When the etch step (*Ge)(*GeH)GeF2 + F2(g) → (*Ge)GeF3 + *GeHF (F2 breaking the Ge-Ge chain bond; once the site has reacted with 1 HF) on (110)-oriented germanium in which every top surface atom carries one H atom (A_cell = 1.36 nm²) is calculated with r²SCAN+rVV10, the out-of-plane dipole change per cell with the reaction products still adsorbed (relative to the surface before reaction, positive outwards) is -0.16 e Å.

When the reaction Si2Cl6(g) → Si2Cl5* + Cl* (dissociative adsorption) at two bonded surface atoms (bare Si and bare Si) on otherwise H-covered Si(110) (1.25 nm² cell) is calculated with r²SCAN+rVV10, the Δμ_z per cell at the TS relative to the surface before reaction (z along the outward normal) is 0.11 e Å, the net Hirshfeld charge on the reacting Cl centre at the saddle point is 0.06 e and the change in the cell's outward dipole (with the products adsorbed, from the surface before the step) is -0.32 e Å.